Computed values

formula	system	functional	remark	result
interstitial O in a stack of amorphous Al2O3 between Ru(0001) electrodes	3.6 Å from the electrode's outer plane at interface 1, in the amorphous Al2O3, 10.5×10¹³ per cm²	r²SCAN	one site in one model; the defect moves or rebonds away from this site	electrons donated by the defect to the electrode (Bader) -1.03; net atomic charge of O from Bader analysis -1.74 e; distance from the O atom to its nearest bonded neighbour, Al 1.750 Å
La replacing Hf in the TiN(111)/m-HfO2(001)/TiN(111) MIM stack	distance to the outermost electrode plane 7.7 Å, interface 2, in HfO2 (monoclinic), coordination 7 O, sheet density 6.3×10¹³ cm⁻²	r²SCAN	one site in one model	electrons donated by the defect to the electrode (Bader) -0.06; distance from the La atom to its nearest bonded neighbour, O 2.250 Å; net atomic charge of La from Bader analysis 2.15 e
Ti on Hf's site in a stack of monoclinic HfO2(010) between Mo(110) electrodes	2.6 Å from the outermost atomic plane of the electrode at interface 1, coordinated by 1 Mo and 5 O, 9.4×10¹³ cm⁻²	HSE	one site in one model	electrons donated by the defect to the electrode (Bader) -0.18; net atomic charge of Ti from Bader analysis 2.05 e